First-principles data

Compound  Space group  System  Functional  Remark  Vacancy–solute binding energy, positive for attraction [eV]
AlTi₂C  P6₃/mmc, No. 194  Cr diffusion via vacancies, occupying the Al lattice site, associated with a missing Al atom  r²SCAN  not checked against measurements  0.05
Al₃Ni₂  P-3m1, No. 164  K diffusion via vacancies, occupying the Ni lattice site, associated with a missing Ni atom  RPBE on r²SCAN geometries  not checked against measurements; the host rearranges differently round the pair and the lone vacancy; in the lowest pair an atom of Al has filled the Ni vacancy and left its own site empty  2.63